Calculated properties

Fe on Mo's site in free-standing monolayer 2H-MoSe2 was studied in rev-vdW-DF2, where its thermodynamically stable charge state with the Fermi level at mid-gap equals 0.00 e.

Within rev-vdW-DF2, the reaction CCHCHC* → CHCHC* + C* on Ir(211) (remark: this method missed its lab check; a much lower path may exist) is found to have an activation energy (E$_{a}$) relative to the adsorbed reactant state of 1.17 eV.

bond cleavage in SiHCl$_{3}$* yielding SiHCl$_{2}$* and Cl* on the Ni/Si-terminated (111) facet of NiSi decorated with Si adatoms at 2.6 nm⁻² (1.16 nm² cell) was studied in rev-vdW-DF2, where its silicon-chlorine distance in the activated complex (bond being broken) equals 2.27 angstrom, its absolute value of the transition-state imaginary frequency, frozen slab equals 165 cm-1, its q$_{ads}$(TS), net Bader charge equals -0.33 e and its change in forward activation energy on including zero-point energy equals -0.05 eV.

Within DFT-r2SCAN, an In atom (bonded to 6 O; 2.75 Å from the defect) at interstitial H (charge +1; as a hydroxyl; nearest metals Zn at 2.3 Å, In at 2.5 Å, Zn at 2.6 Å, In at 2.6 Å and In at 2.8 Å) in amorphous In-Ga-Zn oxide (In:Ga:Zn = 2:2:1) (remark: such values missed their lab check, which had only other elements; a learned potential made the glass) is found to have a ¹¹⁵In nuclear quadrupole coupling constant (C_Q) of -189 MHz and an electric-field-gradient (EFG) asymmetry η of 0.84.

Within ωB97M-V//ωB97X-D3(BJ), the gas-phase ion-pair formation e⁻ + Ir(NMe2) → Ir⁻ + NMe2⁺ + e⁻ (remark: not checked against measurements; a ground state's spin is unsure; the ion is taken intact, though it has a lower isomer) is found to have a 0 K thermochemical threshold energy of 10.16 eV.

An O atom (bonded to 1 In and 2 Ga; 2.68 Å from the defect) at an O vacancy holding one H (charge +1; as H on metal; the missing O was bonded to 3 Ga; nearest metals Ga at 1.8 Å, Ga at 2.2 Å, Ga at 2.3 Å, Ga at 2.8 Å and Ga at 3.4 Å) in non-crystalline In-Ga oxide of metal composition In:Ga = 1:5 was studied in HSE06 on r2SCAN geometries (remark: such values missed their lab check; a learned potential made the glass), where its ¹⁷O QCC (C_Q) equals 5.73 MHz.

Within optB88-vdW//rev-vdW-DF2, the reaction Al(C2H5)3* → Al(C2H5)2* + C2H5* on Al-terminated RuAl(100) precovered with 4.7 C2H5 per nm² (1.07 nm² cell) (remark: the same calculation in rev-vdW-DF2 missed its lab check on clean surfaces' barriers; the barrier may be too high, as the path starts above the reactants' lowest state; the layer rearranges into a higher form than its reference, and a lower one may exist) is found to have an activation energy (E$_{a}$) relative to the adsorbed reactant state of 1.68 eV and an energy of the activated complex relative to the reactant in the gas phase of 0.75 eV.

Within ωB97M-V/C-PCM//B3LYP-D4, the Zn-O bond-breaking reaction between H$_{3}$PO$_{4}$ and Zn(OH)(H$_{2}$O)$_{2}$-OIn(OH)$_{2}$(H$_{2}$O) in water (model cluster for oxides of In, Ga, Zn or Sn, including IGZO and ITO) (3 further explicit waters, etchant at 1 mol/L, an alternative to the lowest path found, a path on which the metal first binds the new group) (remark: this method missed its lab check; the metal has fewer neighbors than in many solids, so may react far more easily than its film; the metal may hold too few waters; ωB97M-V's barriers on metals are below measured ones; forms with a further bridge, which can be much lower, were left out) is found to have an effective activation Gibbs energy at 25 °C (maximum rise above the lowest preceding minimum, reactants included) of 36.4 kJ/mol.

Within LAK on r2SCAN geometries, an O atom (bonded to 2 In and 1 Ga; 3.09 Å from the defect) at interstitial H (charge -1; as H on metal; nearest metals Ga at 1.5 Å, Ga at 3.0 Å, In at 3.0 Å, Ga at 3.1 Å and Ga at 3.2 Å) in non-crystalline In-Ga oxide of metal composition In:Ga = 3:1 (remark: such values missed their lab check; a learned potential made the glass; usually not the lowest form at this charge) is found to have a ¹⁷O QCC (C_Q) of 4.64 MHz.

thiospinel CuZr$_{2}$S$_{4}$ (r2SCAN structure) was studied in LAK + Boltzmann transport with a constant mean free path (remark: the same calculation in r2SCAN missed its lab check), where its Hall carrier concentration n$_{H}$ at 295 K (from the magnitude of the mean R$_{H}$) equals 0.761 ×10²² cm⁻³ and its μ$_{H}$/λ at 295 K (mean free path λ in nm) equals 3.70 cm2/V·s.

Within transition-state theory on HSE06-D3(BJ)//r2SCAN+rVV10, SiHCl3 adsorbed on amorphous Al2O3 with 7.2 OH per nm² (1.11 nm² cell, gas at 10 Pa) (remark: not checked against measurements; includes a surface proton's move; one patch of a glass that a learned potential made; the slab has a lower form) is found to have a log10 of the equilibrium fractional coverage by the intact molecule at 250 °C, ignoring reactions of -3.2.

Within r2SCAN+rVV10, a lone oxygen adatom on otherwise adsorbate-free β-Si$_{3}$N$_{4}$(0001) (remark: the surface is metastable, as it has a lower form) is found to have a d$_{min}$(adatom–N) at the saddle point of the lowest-energy hopping path of 1.31 angstrom, an adatom height at the transition state of the easiest hop, relative to the clean surface's outermost atom of 0.79 angstrom, a Bader charge at the saddle point of the lowest-barrier hop of -0.47 e and a magnitude of the adatom's Hirshfeld spin moment at the transition state of the lowest-barrier hop of 0.51 μB.

A V$_{\mathrm{C}}$-F$_{\mathrm{C}}$ pair in 4H-SiC (4H polytype, charge +2, spin 1/2, on the quasi-cubic site of C and the quasi-cubic site of C, about C1 symmetry, nucleus: Si with 3 C at 1.87 to 1.90 Å and 1 Si at 2.65 Å, with the most spin) was studied in PBEsol on HSE06 geometries (remark: the isotropic part lacks core polarization), where its A$_{iso}$(²⁹Si) equals -215 MHz and its silicon-29 dipolar hyperfine coupling constant (A∥ − A$_{iso}$)/2 equals -29.2 MHz.

Within rev-vdW-DF2, an ordered monolayer of the phosphonic acid C18H39O3P (R-PO(OH)2 → RPO3H* + ½ H2, R = octadecyl) on bare (111)-oriented gold surface (3.92 molecules per nm², 2 per cell) (remark: not checked against measurements; without the herringbone reconstruction) is found to have a SAM formation energy per molecule vs the unfunctionalized surface and gas-phase precursor (negative if exothermic) of -1.85 eV, a ΔE$_{rxn}$ per unit area (vs uncoated surface + gas, negative if exothermic) of -7.3 eV/nm² and a surface work function prior to functionalisation of 5.49 eV.

the Ba-Cu-Sn compound BaCuSn$_{2}$ (space group Cmcm, #63) (r2SCAN structure, axes c < a < b) was studied in r2SCAN + SOC + Boltzmann transport with a constant relaxation time (remark: the same calculation in r2SCAN missed its lab check on Hall coefficients for a constant mean free path; so anisotropic that a polycrystal's value can lie far from the mean), where its low-field ordinary Hall constant at 295 K for a field applied along the a direction (positive if hole-like) equals 5.04 ×10⁻¹⁰ m³/C, its ordinary R$_{H}$ (B ∥ b, B → 0, 295 K) equals -2.09 ×10⁻¹⁰ m³/C, its low-field ordinary R$_{H}$ (295 K, H ∥ c) equals -0.786 ×10⁻¹⁰ m³/C and its direction-averaged initial slope dρ_H/dB of the ordinary Hall resistivity at 295 K (negative if electron-like) equals 0.724 ×10⁻¹⁰ m³/C.

Within r2SCAN+rVV10, NH$_{2}$/α-cristobalite SiO$_{2}$(101) with 4.9 F nm⁻² (coverage 0.61 per nm², intact) is found to have a surface preparation energy (distortion to the adsorption geometry) of 0.03 eV, an adsorbate contribution to the deformation energy of 0.01 eV, an interaction energy between the distorted adsorbate and distorted surface of -0.34 eV, a nonlocal dispersion component of E$_{ads}$ of -0.09 eV, a ZPE change on adsorption of 0.05 eV and a top harmonic vibrational wavenumber of the adsorbate of 3455 cm-1.

Within transition-state theory on HSE06-D3(BJ)//r2SCAN+rVV10, the reaction Al (second layer) + Ge (top layer) → Al (top layer) + Ge (second layer) (direct exchange between the top two layers; the two bonded atoms swap places directly, with no adatom or vacancy to help) on clean Si(001)-2×1, with its top layer of Ge (2.36 nm² cell) (remark: not checked against measurements; its electronic state is in doubt) is found to have a log10[k(400 °C)/s⁻¹], starting from an intermediate of 4.3, a log10[k(600 °C)/s⁻¹], starting from an intermediate of 6.5, a log10[k(800 °C)/s⁻¹], starting from an intermediate of 7.8 and a log10[k(1000 °C)/s⁻¹], starting from an intermediate of 8.8.

Within r2SCAN + a Boltzmann size-effect model, L11 PtCu ((11-20) top surface, current along [1-10-1], single crystal with fully diffuse surfaces) (remark: not checked against measurements; its bulk resistivity comes from a calculation that missed its lab check) is found to have a film resistivity ρ at t = 5 nm, T = 295 K of 18.5 micro-ohm cm, a film resistivity ρ at t = 10 nm, T = 295 K of 12.3 micro-ohm cm and a film resistivity ρ at t = 20 nm, T = 295 K of 8.64 micro-ohm cm.

Within binary-encounter-Bethe (BEB) theory on Hartree-Fock orbitals with an ωB97M-V threshold, gaseous GaMe2(iBu) (name: isobutyldimethylgallium) (remark: not checked against measurements) is found to have an electron collisional ionisation rate coefficient in a Maxwellian plasma with kT_e = 2 eV of 4.2e-16 m³/s, an electron collisional ionisation rate coefficient in a Maxwellian plasma with kT_e = 3 eV of 3.5e-15 m³/s, an electron collisional ionisation rate coefficient in a Maxwellian plasma with kT_e = 5 eV of 2.4e-14 m³/s and an electron collisional ionisation rate coefficient in a Maxwellian plasma with kT_e = 10 eV of 1.3e-13 m³/s.

An In atom (bonded to 5 O and 1 H; to 6 O without the defect; 2.04 Å from the defect) at an O vacancy holding one H (charge +1; as H on metal; the missing O was bonded to 1 In, 1 Ga and 1 Zn; nearest metals Zn at 1.7 Å, In at 2.1 Å, Ga at 2.5 Å, Ga at 3.0 Å and Zn at 3.6 Å) in amorphous In-Ga-Zn oxide (In:Ga:Zn = 2:1:1) was studied in DFT-r2SCAN (remark: not checked against measurements; a learned potential made the glass; includes a lasting rearrangement of the glass; without the cell's charged background, about 0.2 eV higher per unit of positive charge; with the core hole its sign may differ), where its initial-state contribution to the In 1s binding energy shift from the average over In atoms in the defect-free film equals -0.02 eV and its initial-state contribution to the In 1s binding energy shift, referenced to the same atom with no defect present equals 0.67 eV.

Within CCSD(T)//ωB97X-D3(BJ), the gas-phase dissociative electron attachment e⁻ + NbMe2 → NbMe⁻ + CH3 (remark: not checked against measurements; a ground state's spin is unsure) is found to have a 0 K thermochemical threshold energy of 2.02 eV.

SiCl$_{4}$ on the clean rutile SnO$_{2}$(110) surface (coverage 0.78 per nm², intact) was studied in RPBE-D3//r2SCAN+rVV10 (remark: not checked against measurements; depends on the slab's thickness; at best metastable, as a reacted form is lower in r2SCAN+rVV10), where its E$_{ads}$ (negative for stable adsorption) equals -0.58 eV.

Substitutional vanadium on the Hf site in monoclinic HfO$_{2}$ (space group P2$_{1}$/c, #14) (charge +1, atom: Hf with 7 O at 2.03 to 2.20 Å, 3.9 Å from the defect) was studied in PBEsol ΔSCF on r2SCAN geometries (remark: such values missed their lab check, which had only other elements; the frozen core may make Hf's shifts 10 to 20% too large), where its Hf 4f core-level binding energy shift from the defect-free crystal equals 0.36 eV.

A surface Zr atom (bonded to 6 O, and to N of the adsorbate; 1.5 Å below the adsorbate-free surface's top heavy atom; one of 2 alike) beside the adsorbed product of the step O-Zr(C5H5)(NMe2)2* + O3 → O-Zr(NMe2)2(C5H5O3)* (earlier: ZrCp(NMe2)3 binds at O-H and loses NMe2 as HNMe2) on OH-terminated m-ZrO$_{2}$($\bar{1}$11) (4.5 bridging OH nm⁻²) (coverage 0.75 per nm²) was studied in HSE06 ΔSCF on r2SCAN+rVV10 geometries (remark: its lab check passed, but had no case like this; the product may have lower forms; less sure for a transition metal in a compound), where its E$_{B}$(Zr 3d5/2) − E$_{B}$(substrate Zr 3d5/2) equals -0.08 eV.

An O$_{\mathrm{i}}$ center in gallium antimonide GaSb was studied in DD-RSH-CAM (remark: a lower state may be missing; a further charge may be stable; a charge may not be stable; this method missed its lab check), where its upper limit of the stable charge-state range equals 0.00 e and its lower limit of the stable charge states equals -2 e.

Within rev-vdW-DF2//r2SCAN+rVV10, the reaction Hf(OtBu)4 → C16H35HfO4* + H* (by C-H scission; Hf(OtBu)4 = tetrakis(tert-butoxo)hafnium) at a full inhibitor layer of butanal (bound by butanal → C4H7O* + ½ H2; 4.0 per nm²) on bare W(110) (1.48 nm² cell) (remark: not checked against measurements) is found to have a transition-state level, with the zero of energy at the separated reactants of 2.09 eV, an activation barrier relative to the adsorbed state of 2.69 eV, an inhibitor-induced shift in transition-state energy (inhibited minus uninhibited surface, each at its best site) of 4.31 eV and a reaction energy to the adsorbed products, relative to the separated reactants of 1.35 eV.

Within harmonic transition-state theory on r2SCAN+rVV10//rev-vdW-DF2, the reaction Co(tmeda)Cl2* → CoCl2* + tmeda* on Co(0001) (tmeda: tetramethylethylenediamine) (remark: the same calculation in rev-vdW-DF2 missed its lab check on barriers; a bond is so stretched that an adsorbate may be little more than its pieces; a lower path, on which other bonds change too, may exist; the barrier may be far too high, as the path may not begin at the reactant's lowest pose; it probably has a faster way to split; only an estimate, as no saddle converged) is found to have a log10 k$_{f}$(200 °C) in s⁻¹ of -8.3, a log10 k$_{f}$(300 °C) in s⁻¹ of -4.8 and a log10 k$_{f}$(400 °C) in s⁻¹ of -2.3.

gaseous RhOCl2 (name: dichlorooxorhodium) was studied in r2SCAN-D4//ωB97X-D3(BJ) (remark: not checked against measurements), where its vertical ionization energy equals 10.08 eV, its EA_vert equals 2.53 eV, its adiabatic electron affinity equals 3.22 eV and its anion vertical electron detachment energy (VEDE) equals 3.79 eV.

the gas-phase reaction Sb(NEtMe)3 → Sb(NHMe)(NEtMe)2 + C2H4 was studied in transition-state theory on CCSD(T)//PBE0-D3(BJ) (remark: not checked against measurements), where its log10 k∞ (s⁻¹) at 200 °C equals -15.5, its log10 k∞ (s⁻¹) at 300 °C equals -10.5 and its log10 k∞ (s⁻¹) at 400 °C equals -6.9.

S adatom defect on a suspended 1T-HfS$_{2}$ monolayer was studied in dielectric-dependent range-separated hybrid r2SCAN (remark: such values missed their lab check), where its ε(2+/0) − E$_{v}$ equals 0.58 eV, its E$_{c}$ − ε(2+/0) equals 2.47 eV, its vacuum-aligned ε(+2/0) equals -6.91 eV, its ε(0/2-) − E$_{v}$ equals 2.52 eV, its E$_{c}$ − ε(0/2-) equals 0.53 eV and its vacuum-aligned ε(0/-2) equals -4.97 eV.

adsorbed Ag cluster of size n = 2 on Mo(110) (lowest form found, unreacted with the surface) was studied in r2SCAN+rVV10 (remark: this method missed its lab check), where its E$_{b}$/n relative to isolated adatoms (positive = attractive) equals 0.06 eV, its reaction energy for cluster(N) → cluster(N−1) + isolated adatom, all adsorbed equals 0.12 eV, its formation energy per atom with respect to bulk metal equals 0.04 eV and its average binding energy per atom of the supported cluster, free-atom reference (positive = bound) equals 3.13 eV.

The etch reaction ZrF4(s) + 2 CO(g) → ZrF4(CO)2(g) of bulk ZrF$_{4}$ crystal (space group C2/c) was studied in HSE06-D3(BJ)//r2SCAN+rVV10 (remark: only r2SCAN+rVV10 has a lab check's verdict), where its ΔE$_{rxn}$ per atom removed (overall reaction) equals 1.76 eV.